Simulation summary

Formula & Symmetry & System & Theory & Remark & Result \\
\hline
ordered PbCdS1.5Te0.5(010) & Cm & t_film = 4.1 Å & DFT-r2SCAN & doubtful: the cells may differ in a second way, such as a distortion that only some of them made, so their differences needn't come from the stated change & γ_surf 0.19 J/m2 \\
Ag2GeS2Te & Imm2 & (010) surface, 11.9 Å film & DFT-PBEsol & - & electron affinity χ 4.73 eV \\
As5Ga5In2P2 & P1 & Ge dopant on an In site (next to 4 As), 1 out of 4 & r²SCAN+D3(BJ)-ATM & doubtful & ΔE_sub 1.43 eV \\
Cl2Sb5Se18Y25 & C2 & pair in the close arrangement & DFT-HSE06 & doubtful: it includes the strain energy of another functional's geometry & defect pairing energy (negative when pairing is favourable) -0.207 eV \\
Hf2N5TiW2 & Imm2 & - & DFT-r2SCAN & - & calculated band gap 0.00 eV \\
Li2UN2 & P-3m1 & (11-20) surface, 6.9 Å film & DFT-PBEsol & - & density of states N(E) averaged over approximately E_F ± 0.2 eV 0.857 states/eV per atom; spin polarization around the Fermi energy 85.30 %; largest local spin magnetic moment μ_spin 1.274 μB \\
ordered Mg0.5Cd0.5S0.75Se0.25 & Pmmm & - & DFT-r2SCAN & - & E_form -1.12 eV per atom \\
AuC2Ti4Zn(11-20) & P-6m2 & t_film = 6.1 Å & DFT-PBEsol & - & γ_surf 2.24 J/m2 \\
SnZr2(11-20) & P6_3/mmc & t_film = 10.0 Å & DFT-HSE06 & - & calculated band gap 0.00 eV \\
BaSrPt8B2 & P6/mmm & - & AM05 & - & density of states N(E) averaged over approximately E_F ± 0.4 eV 0.525 states/eV per atom \\
PoO2 & Fm-3m & Bi substituting for Po, 1 in 16 & vdW-DF & doubtful: the moment doesn't fit the electron count, so bands are partly filled on this k-mesh & total spin moment per cell 0.566 μB; largest local spin magnetic moment μ_spin 0.060 μB \\
BaF6KV & P3m1 & neutral F vacancy defect (site 2 of 2), supercell of 27 atoms & DFT-r2SCAN & - & mean outward NN displacement Δr around the defect 0.093 Å; largest displacement magnitude among host-lattice atoms 0.348 Å \\
AsNb10Sn3Ta2 & Pmmm & Sb dopant on a Sn site (next to 12 Nb), 1 out of 6 & DFT-r2SCAN & - & density of states N(E) averaged over approximately E_F ± 0.4 eV 0.895 states/eV per atom \\
F5MnRb2 & P4/mmm & Ni dopant on a Mn site, 1 out of 4 & r²SCAN+rVV10 & doubtful: the cell isn't fully relaxed & total spin moment per cell 2.333 μB; largest local spin magnetic moment μ_spin 3.368 μB \\
Al4Ni2RhRu & P4/mmm & Co dopant on a Ru site, 1 out of 4 & PBEsol+SOC & - & density of states N(E) averaged over approximately E_F ± 0.4 eV 0.483 states/eV per atom; largest local spin magnetic moment μ_spin 0.539 μB; maximum absolute local orbital moment 0.024 μB \\
CoMn3Si & P2_13 & - & DFT-r2SCAN & doubtful & E_form -0.26 eV per atom \\